Cs2MgIBr3 (Immm)
functional: HSE06
remark: doubtful: it includes the strain energy of another functional's geometry
energy of mixing from Cs2MgBr4 and Cs2MgI4 in the I4/mmm structure: 25.94 meV/atom

Cs2MgI2Br2 (I4/mmm)
functional: HISS
remark: doubtful: it includes the strain energy of another functional's geometry
energy of mixing from Cs2MgBr4 and Cs2MgI4 in the I4/mmm structure: -19.00 meV/atom